First-principles data

Q: What does HSE (33% exact exchange) with charged-cell correction give for ZnO, doped with 10^15.3 cm⁻³ Li, grown at 1000 °C with anion share 0.83 and 10^0 bar of hydrogen, annealed at 900 °C (remark: hydrogen from H2 or its compound with the anion, whichever gives it the lower chemical potential)?
A: The thermal ionisation energy of the acceptor is 0.499 eV.

Task: estimate the VASP (PBEsol) result for CuScO2, doped with 10^18 cm⁻³ Mg, grown at 550 °C with anion share 0.53 and copper share 1 and 10^−1.5 bar of hydrogen, annealed at 550 °C (remark: hydrogen from H2 or its compound with the anion, whichever gives it the lower chemical potential).
Answer: thermal ionisation energy of the acceptor 0.256 eV

Q: What does VASP (PBEsol) give for AlN, doped with 10^17 cm⁻³ Mg, grown at 1250 °C with anion share 1?
A: The thermal ionisation energy of the acceptor is 0.253 eV.

Q: What does VASP (PBEsol with hybrid band edges) give for aluminum-doped GeO2 with a dopant concentration of 10^15.6 cm⁻³, annealed at 700 °C after growth at 1300 °C, an anion share of 0.4 and a hydrogen partial pressure of 10^−2.5 bar (remark: hydrogen from H2 or its compound with the anion, whichever gives it the lower chemical potential)?
A: The thermal ionisation energy of the acceptor is 0.313 eV.

Task: estimate the VASP (PBEsol) result for Cu2O doped to 10^18.5 cm⁻³ with lithium and grown at 1100 °C with the anion chemical potential a fraction 1 of the way from the anion-poor to the anion-rich limit.
Answer: thermal ionisation energy of the acceptor 0.145 eV

Q: What does HSE (33% exact exchange) with PBEsol spin-orbit shift give for GaSb doped to 10^20.21 cm⁻³ with zinc and grown at 700 °C with the anion chemical potential a fraction 0.61 of the way from the anion-poor to the anion-rich limit?
A: The thermal ionisation energy of the acceptor is 0.0106 eV.

Q: What does HSE (33% exact exchange) with Kumagai-Oba correction give for AlSb grown at 900 °C with anion share 0.7, incorporating 7% AlAs and 10^19 zinc atoms per cm³?
A: The thermal ionisation energy of the acceptor is 0.0387 eV.

Q: What does VASP (PBEsol) give for CuAlS2:Na (N_Na = 10^18.8 cm⁻³, T_growth = 650 °C, anion share = 1, Cu share = 0.5)?
A: The thermal ionisation energy of the acceptor is 0.215 eV, the log10 of the compensating charge density in e/cm³ is 14.94 and the dopant supersaturation is -0.0675 eV.

Task: estimate the HSE06 with charged-cell correction result for WS2 doped to 10^20.27 cm⁻³ with niobium and grown at 900 °C with the anion chemical potential a fraction 0.4 of the way from the anion-poor to the anion-rich limit.
Answer: thermal ionisation energy of the acceptor 0.177 eV

Task: estimate the HSE (33% exact exchange) defect calculations result for InP doped to 10^17.3 cm⁻³ with magnesium and grown at 950 °C with the anion chemical potential a fraction 0 of the way from the anion-poor to the anion-rich limit.
Answer: thermal ionisation energy of the acceptor 0.0331 eV

Task: estimate the HSE (33% exact exchange) with charged-cell correction result for Ga2O3, doped with 10^18 cm⁻³ Mg, grown at 1000 °C with anion share 0.67 and 10^0 bar of hydrogen, annealed at 950 °C (remark: hydrogen from H2 or its compound with the anion, whichever gives it the lower chemical potential).
Answer: thermal ionisation energy of the acceptor 1.25 eV

Q: What does HSE (33% exact exchange) with charged-cell correction give for beryllium-doped GaAs with a dopant concentration of 10^19.22 cm⁻³, annealed at 550 °C after growth at 650 °C, an anion share of 0.57 and a hydrogen partial pressure of 10^−1 bar?
A: The thermal ionisation energy of the acceptor is 0.0205 eV.